DFT results

Q: What does rev-vdW-DF2 give for SiH3 adsorbed on Ir(111) precovered with 2.5 Me-amd per nm² (1.61 nm² cell, Me-amd: N,N'-dimethylacetamidinate) (remark: this method missed its lab check on clean surfaces; a bond is so stretched that an adsorbate may be little more than its pieces)?
A: The formation energy (against SiH4(g) and H2(g)) is -1.99 eV.

Q: What does r²SCAN+rVV10//rev-vdW-DF2 give for CH$_2$OH(ads) on Mo(321) precovered with cyclopentadienyl (Cp) groups at 2.4 per nm² (in-plane cell area 1.67 nm²) (remark: the same calculation in rev-vdW-DF2 missed its lab check on clean surfaces; the layer has a lower arrangement that the search missed)?
A: The formation energy (against CH4(g), H2O(g) and H2(g)) is 0.88 eV.

Q: What does RPBE//rev-vdW-DF2 give for SiH3 adsorbed on Ru/Si-terminated CsCl-type RuSi(110) precovered with 6.2 CO per nm² (in-plane cell area 0.97 nm²) (remark: the same calculation in rev-vdW-DF2 missed its lab check on clean surfaces)?
A: The formation energy (against SiH4(g) and H2(g)) is -0.23 eV and the change in adsorption energy from the clean surface (positive if weaker) is 0.59 eV.

Task: estimate the DFT-r2SCAN result for a V_Ge center in the near-interface region of SiO$_2$-on-Si$_{0.75}$Ge$_{0.25}$(110) with Si$_{0.75}$Ge$_{0.25}$ strained in plane to Si (2.8 Å into the Si0.75Ge0.25 from interface 1, at a site bonded to 4 Si, Fermi level at the VBM of Si0.75Ge0.25, against Ge) (remark: one site in one model; the defect moves or rebonds away from this site; its rebonding leaves an atom further out short of a bond; not converged with the cell's size; not checked against measurements).
Answer: formation energy (charge -3) 5.12 eV

Task: estimate the rev-vdW-DF2 result for Ru(CH$_3$C(CH)C(CH$_2$)CH$_3$)(CO)$_3$ on Al/Ru-terminated RuAl(110) (remark: this method missed its lab check).
Answer: formation energy (against Ru(s), CH4(g), H2O(g) and H2(g)) 7.77 eV

Q: What does HISS give for interstitial O near the a-La$_2$O$_3$/a-SiO$_2$ interface (2.0 Å into the amorphous SiO2 from interface 1, bonded to 1 La + 1 O + 1 Si at charge 0, bonded to 2 Si at charge -2, Fermi level at the VBM of amorphous La2O3, against O2 molecules) (remark: one site in one model; the defect moves or rebonds away from this site; its depth differs with its charge; not checked against measurements)?
A: The formation energy (charge -1) is 3.69 eV.

Task: estimate the DFT-r2SCAN result for molecular N$_2$ at an interstitial site in a-In$_2$O$_3$ (at a site beside a void where it rests at charge 0 as an N2 molecule, with N bonded to no metal, and N bonded to In at 2.53 Å, In at 2.64 Å, Fermi level at the conduction band minimum, against N2 gas) (remark: a learned potential made the glass; not checked against measurements; without dispersion; one site in one model; includes a lasting rearrangement of the glass).
Answer: formation energy (charge 0) 1.17 eV

Q: What does HISS give for a Si vacancy near the interface of HfO2 on Si(001) (1.6 Å into the Si from interface 2, the lower (001) face of Si against HfO2, at a site bonded to 4 Si, Fermi level at the VBM of Si, against Si) (remark: one site in one model; the defect moves or rebonds away from this site; includes a wider rearrangement of the stack; not converged with the cell's size; not checked against measurements)?
A: The formation energy (charge +2) is 0.93 eV and the formation energy (charge +1) is 1.36 eV.

Q: What does HISS give for interstitial O near the a-HfO$_2$/a-SiO$_2$ interface (3.4 Å from interface 2 in a-HfO$_2$, bonded to 2 O for q = +2 and to 4 Hf for q = -2, E$_F$ at the VBM of a-HfO$_2$, relative to O$_2$ molecules) (remark: one site in one model; includes a wider rearrangement of the stack; the defect moves or rebonds away from this site; not checked against measurements)?
A: The formation energy (charge -2) is 6.25 eV.

Task: estimate the rev-vdW-DF2 result for the adsorbed Ta(CH$_3$OH)(CH$_3$O)$_3$(NH) species on the N-terminated (10$\bar{1}$1) facet of ε-phase TaN (remark: this method missed its lab check).
Answer: formation energy (against Ta(s), CH4(g), H2O(g), NH3(g) and H2(g)) -2.84 eV

Q: What does r²SCAN+rVV10//rev-vdW-DF2 give for O(ads) on Ru(10$\bar{1}$5) predosed with O to 11.8 atoms per nm² (in-plane cell area 1.35 nm²) (remark: the same calculation in rev-vdW-DF2 missed its lab check on clean surfaces; the layer rearranges into a higher form than its reference, and a lower one may exist; the search may have missed a lower arrangement of the layer)?
A: The formation energy (against H2O(g) and H2(g)) is 1.01 eV and the change in adsorption energy from the clean surface (positive if weaker) is 1.84 eV.

Task: estimate the DFT-HSE06 result for interstitial carbon near the 4H-SiC(0001)/Al$_2$O$_3$ interface (3.1 Å into the amorphous Al2O3 from interface 1, the Si face, (0001), of 4H-SiC against Al2O3, bonded to 1 Al + 2 O at charge +2, bonded to 4 Al at charge -4, Fermi level at the VBM of 4H-SiC, against graphite) (remark: one site in one model; not checked against measurements).
Answer: formation energy (charge 0) 4.01 eV and formation energy (charge -1) 5.86 eV

Task: estimate the r²SCAN+rVV10 result for interstitial hydrogen near the interface between amorphous Al$_2$O$_3$ and monolayer WSe$_2$ (0.4 Å into the monolayer WSe2 from interface 2, bonded to 1 O at charge +1, bonded to 1 Al at charge -1, Fermi level at the VBM of monolayer WSe2, against H2 molecules) (remark: one site in one model; not checked against measurements).
Answer: formation energy (charge 0) 1.93 eV

Task: estimate the HISS result for Al-site Si near the a-Al$_2$O$_3$/a-InGa$_3$Zn$_2$O$_8$ interface (1.2 Å into the amorphous Al2O3 from interface 2, at a site bonded to 4 O, Fermi level at the VBM of amorphous InGa3Zn2O8, against Si and fcc Al) (remark: one site in one model; a hybrid's energy for a metal is a doubtful reference; not checked against measurements).
Answer: formation energy (charge +1) -3.28 eV

Task: estimate the RPBE//rev-vdW-DF2 result for SiH$_3$SiHSiH$_3$* on Si-terminated TaSi$_2$(10$\bar{1}$2) precovered by CH$_3$* at 7.9 nm⁻² (in-plane cell area 1.53 nm²) (remark: the same calculation in rev-vdW-DF2 missed its lab check on clean surfaces; the surface itself rearranges; the layer rearranges into a higher form than its reference, and a lower one may exist; an adsorbed state may be short-lived; the layer has a lower arrangement that the search missed).
Answer: formation energy (against SiH4(g) and H2(g)) 1.85 eV

Task: estimate the DFT-HSE06 result for a Ga vacancy near the interface of HfO2 on GaN(0001) (1.6 Å into the GaN from interface 2, the N face, (000-1), of GaN against HfO2, at a site bonded to 4 N, Fermi level at the VBM of GaN, against α-Ga) (remark: one site in one model; includes a wider rearrangement of the stack; not converged with the cell's size; a hybrid's energy for a metal is a doubtful reference; not checked against measurements).
Answer: formation energy (charge +3) -0.73 eV, formation energy (charge +2) 0.17 eV, formation energy (charge +1) 1.60 eV, formation energy (charge 0) 3.49 eV, formation energy (charge -1) 5.85 eV and formation energy (charge -2) 9.27 eV

Q: What does DFT-r2SCAN give for amorphous gallium zinc oxide (Ga:Zn = 2:1 in atomic ratio) with interstitial fluorine (site where it relaxes to a fluoride ion in charge state -1, d(F–Zn) = 2.01, 2.20 Å, d(F–Ga) = 2.07 Å, E$_F$ = E$_{CBM}$, μ_F = ½E(F$_2$)) (remark: a learned potential made the glass; not checked against measurements; one site in one model; includes a lasting rearrangement of the glass)?
A: The formation energy (charge -1) is -3.49 eV.

Task: estimate the DFT-HSE06 result for interstitial H near the interface of Si3N4 on Si(111) (3.1 Å into the amorphous Si3N4 from interface 2, bonded to 2 Si at charge +1, bonded to 1 Si at charge -1, Fermi level at the VBM of Si, against H2 molecules) (remark: one site in one model; its depth differs with its charge; not checked against measurements).
Answer: formation energy (charge -1) 0.26 eV

Task: estimate the r²SCAN+rVV10//rev-vdW-DF2 result for Al(CH3)2 adsorbed on Al/Rh-terminated RhAl(110) precovered with 3.0 PF3 per nm² (1.01 nm² cell) (remark: the same calculation in rev-vdW-DF2 missed its lab check on clean surfaces).
Answer: formation energy (against Al(s), CH4(g) and H2(g)) -0.27 eV and change in adsorption energy from the clean surface (positive if weaker) -0.04 eV

Task: estimate the rev-vdW-DF2 result for CHCHCCHCHC adsorbed on Rh(100) (remark: this method missed its lab check).
Answer: formation energy (against CH4(g) and H2(g)) 5.09 eV

Task: estimate the optB88-vdW//rev-vdW-DF2 result for SiH2CH3 adsorbed on Si-terminated CoSi2(111) precovered with 6.3 CH2CHCH2 per nm² (1.12 nm² cell) (remark: the same calculation in rev-vdW-DF2 missed its lab check on clean surfaces; the surface itself rearranges; the layer rearranges into a higher form than its reference, and a lower one may exist; the search may have missed a lower arrangement of the layer).
Answer: formation energy (against CH4(g), SiH4(g) and H2(g)) 0.48 eV and change in adsorption energy from the clean surface (positive if weaker) 1.06 eV

Q: What does r²SCAN+rVV10//rev-vdW-DF2 give for Al(CH$_3$)$_3$Br at Al-terminated ZrAl$_3$(110) (D0₂₃ phase) (remark: the same calculation in rev-vdW-DF2 missed its lab check)?
A: The formation energy (against Al(s), HBr(g), CH4(g) and H2(g)) is -0.36 eV.

Task: estimate the r²SCAN+rVV10//rev-vdW-DF2 result for AlH(CH$_3$) adsorbed on Al-terminated Al$_3$Ta(110) precovered with 17.9 Ta per nm² (in-plane cell area 1.4 nm²) (remark: the same calculation in rev-vdW-DF2 missed its lab check on clean surfaces; an adsorbed state may be short-lived).
Answer: formation energy (against Al(s) and CH4(g)) -2.08 eV and change in adsorption energy from the clean surface (positive if weaker) -2.09 eV

Task: estimate the rev-vdW-DF2 result for atomic H adsorbed on Co/Si-terminated CoSi(100) precovered with 1.9 (EtCp) per nm² (in-plane cell area 1.56 nm²) (remark: this method missed its lab check on clean surfaces).
Answer: formation energy (against H2(g)) -0.24 eV

Q: What does DFT-HSE06 give for interstitial H near the nitrided SiO$_2$/4H-SiC(11$\bar{2}$0) interface (1.4 Å into the amorphous SiO2 from interface 1, bonded to 1 N at charge +1, bonded to 1 Si at charge -1, Fermi level at the VBM of 4H-SiC, against H2 molecules) (remark: one site in one model; its depth differs with its charge; not checked against measurements)?
A: The formation energy (charge +1) is -1.47 eV.

Q: What does DD-PBE0 give for O vacancy in amorphous In–Sn–Zn–O with a cation ratio In:Sn:Zn of 1:1:1 (site average, E$_F$ at the conduction-band edge, referenced to ½O$_2$) (remark: a learned potential made the glass; not checked against measurements; some of its traps are shallow in r2SCAN, and may ionise in a larger cell)?
A: The formation energy (charge 0) is 3.39 eV.

Q: What does r²SCAN+rVV10//rev-vdW-DF2 give for Hf(HCl)CpNCl adsorbed on Hf/N-terminated HfN(100) (remark: the same calculation in rev-vdW-DF2 missed its lab check; some starts fell apart, so it may be short-lived)?
A: The formation energy (against Hf(s), CH4(g), HCl(g), NH3(g) and H2(g)) is 0.55 eV.

Task: estimate the DD-PBE0 result for interstitial O in amorphous In-Ga-Zn oxide (In:Ga:Zn = 1:1:2) (at a site where it rests at charge 0 as a peroxide ion, with O bonded to In at 2.17 Å, Zn at 2.25 Å, In at 2.31 Å, and O bonded to Zn at 1.95 Å, In at 2.12 Å, Fermi level at the conduction band minimum, against ½O2) (remark: a learned potential made the glass; not checked against measurements, and a related check on crystals missed; a single hole may be bound too weakly; one site in one model).
Answer: formation energy (charge -1) -0.24 eV

Q: What does optB88-vdW//rev-vdW-DF2 give for SiCl$_2$SiCl$_3$ adsorbed on Si-terminated IrSi(011) (axes b < a < c) carrying 10.2 preadsorbed P per nm² (in-plane cell area 1.57 nm²) (remark: the same calculation in rev-vdW-DF2 missed its lab check on clean surfaces; the surface itself rearranges; an adsorbed state may be short-lived)?
A: The formation energy (against HCl(g), SiH4(g) and H2(g)) is -5.01 eV and the change in adsorption energy from the clean surface (positive if weaker) is 0.84 eV.

Task: estimate the RPBE//rev-vdW-DF2 result for AlH(CH3) adsorbed on Al-terminated γ-TiAl(110) precovered with 17.5 Al per nm² (in-plane cell area 1.37 nm²) (remark: the same calculation in rev-vdW-DF2 missed its lab check on clean surfaces).
Answer: formation energy (against Al(s) and CH4(g)) 0.46 eV and change in adsorption energy from the clean surface (positive if weaker) 0.44 eV

Q: What does HISS give for interstitial O near the a-Al$_2$O$_3$/a-SiO$_2$ interface (0.5 Å into the amorphous Al2O3 from interface 2, bonded to 1 O + 1 Si at charge +1, bonded to 1 Al + 1 Si at charge -2, Fermi level at the VBM of amorphous Al2O3, against O2 molecules) (remark: one site in one model; not checked against measurements)?
A: The formation energy (charge 0) is 1.30 eV.

Task: estimate the RPBE//rev-vdW-DF2 result for CH$_3$NC(CH$_2$)NCH$_3$* on Al/Cu-terminated θ-CuAl$_2$(101) (remark: the same calculation in rev-vdW-DF2 missed its lab check).
Answer: formation energy (against CH4(g), NH3(g) and H2(g)) 5.66 eV